DFT results

Calculations on an O atom (bonded to 1 In and 2 Ga; 3.34 Å from the defect) at an O vacancy (charge +2; the missing O was bonded to 1 In and 2 Ga; nearest metals Ga at 1.7 Å, Ga at 2.0 Å, In at 2.5 Å, Ga at 3.0 Å and Ga at 3.0 Å) in amorphous In-Ga oxide (In:Ga = 1:2) with LAK on r2SCAN geometries (remark: such values missed their lab check; a learned potential made the glass) yield a ¹⁷O QCC (C_Q) of 5.81 MHz. With r²SCAN, we obtain for an O atom (bonded to 3 In; to 3 In and 1 Zn without the defect; 3.31 Å from the defect) at an O vacancy (charge +2; the missing O was bonded to 3 In and 1 Zn; nearest metals Zn at 2.1 Å, In at 2.2 Å, In at 2.4 Å, In at 2.6 Å and In at 3.5 Å) in amorphous In-Ga-Zn oxide (In:Ga:Zn = 2:1:3) (remark: such values missed their lab check; a learned potential made the glass; includes a lasting rearrangement of the glass) a ¹⁷O QCC (C_Q) of 4.39 MHz and an EFG tensor asymmetry of 0.48. Calculations on an O atom (bonded to 2 In and 2 Zn; 3.93 Å from the defect) at an O vacancy with one H 2.9 Å away (charge -1; as H on metal; the missing O was bonded to 2 In, 1 Ga and 1 Zn; the metals nearest to the vacant site are In at 1.4 Å, Ga at 1.7 Å, In at 2.5 Å, Zn at 2.5 Å and In at 3.6 Å) in a-InGaZnO (In:Ga:Zn = 3:1:1) with HSE06 on r2SCAN geometries (remark: such values missed their lab check; a learned potential made the glass; metals trap two of the electrons, and in HSE06 such forms are almost never as stable as charge +1) yield a ¹⁷O QCC (C_Q) of -2.41 MHz. Calculations on an O atom (bonded to 2 Ga and 1 Zn; 2.72 Å from the defect) at an O vacancy holding two H (charge 0; as two H on metals; the missing O was bonded to 2 Ga and 1 Zn; nearest metals Ga at 1.7 Å, Ga at 2.0 Å, Zn at 2.4 Å, Zn at 3.0 Å and Zn at 3.3 Å) in a-Ga-Zn-O (cation ratio Ga:Zn = 1:1) with r²SCAN (remark: such values missed their lab check; a learned potential made the glass) yield a ¹⁷O QCC (C_Q) of 4.53 MHz and an EFG tensor asymmetry of 0.49. Calculations on an O atom (bonded to 2 Ga at 1.77 to 1.79 Å) in a-In-Ga-O (cation ratio In:Ga = 1:5) (defect-free quenched configuration #6) with r2SCAN with semicore states (remark: such values missed their lab check; a learned potential made the glass) yield a ¹⁷O QCC (C_Q) of -4.52 MHz. Calculations on an O atom (bonded to 1 In and 2 Zn; 3.97 Å from the defect) at interstitial H (charge +1; as a hydroxyl; nearest metals In at 2.6 Å, In at 2.6 Å, In at 2.7 Å, Zn at 2.8 Å and Zn at 2.9 Å) in a-In-Zn-O (cation ratio In:Zn = 2:1) with HSE06 on r2SCAN geometries (remark: such values missed their lab check; a learned potential made the glass) yield a ¹⁷O QCC (C_Q) of 5.36 MHz. With LAK on r2SCAN geometries, we obtain for an O atom (bonded to 1 Ga and 2 Zn at 1.83 to 1.99 Å) in a-Ga-Zn-O (cation ratio Ga:Zn = 5:1) (defect-free quenched configuration #3) (remark: such values missed their lab check; a learned potential made the glass) a ¹⁷O QCC (C_Q) of 5.31 MHz. Calculations on an O atom (bonded to 1 In and 2 Zn; 3.04 Å from the defect) at an O vacancy (charge +2; the missing O was bonded to 1 In and 2 Zn; nearest metals Zn at 2.0 Å, Zn at 2.1 Å, In at 2.2 Å, Zn at 3.4 Å and Zn at 3.6 Å) in a-In-Zn-O (cation ratio In:Zn = 1:1) with r²SCAN (remark: such values missed their lab check; a learned potential made the glass) yield a ¹⁷O QCC (C_Q) of 4.45 MHz and an EFG tensor asymmetry of 0.59. Calculations on an O atom (bonded to 1 In, 1 Ga and 2 Zn; 3.74 Å from the defect) at an O vacancy with one H 2.7 Å away (charge -1; as H on metal; the missing O was bonded to 1 Ga and 2 Zn; the metals nearest to the vacant site are Ga at 1.4 Å, Zn at 1.8 Å, Ga at 2.9 Å, Zn at 3.4 Å and Ga at 3.7 Å) in amorphous InGaZnO4 of low density (5.53 g/cm³) with r²SCAN (remark: such values missed their lab check; a learned potential made the glass; metals trap two of the electrons, and in HSE06 such forms are almost never as stable as charge +1) yield a ¹⁷O QCC (C_Q) of 2.73 MHz and an EFG tensor asymmetry of 0.25. Calculations on an O atom (bonded to 2 In and 2 Ga at 1.97 to 2.22 Å) in a-In-Ga-O (cation ratio In:Ga = 2:1) (defect-free quenched configuration #7) with r2SCAN with semicore states (remark: such values missed their lab check; a learned potential made the glass) yield a ¹⁷O QCC (C_Q) of 1.93 MHz. Calculations on an O atom (bonded to 2 Ga and 1 Zn; to 1 In, 2 Ga and 1 Zn without the defect; 1.88 Å from the defect) at interstitial H (charge +1; as a hydroxyl; nearest metals Ga at 2.4 Å, Ga at 2.4 Å, Ga at 2.8 Å, Zn at 2.9 Å and Ga at 3.0 Å) in a-InGaZnO (In:Ga:Zn = 1:4:1) with HSE06 on r2SCAN geometries (remark: such values missed their lab check; a learned potential made the glass; the sign means little, as η is near 1) yield a ¹⁷O QCC (C_Q) of -4.20 MHz. Calculations on an O atom (bonded to 3 Ga at 1.83 to 1.96 Å) in Ga2O3 in the amorphous phase (defect-free quenched configuration #7) with r2SCAN with semicore states (remark: such values missed their lab check; a learned potential made the glass) yield a ¹⁷O QCC (C_Q) of 6.14 MHz.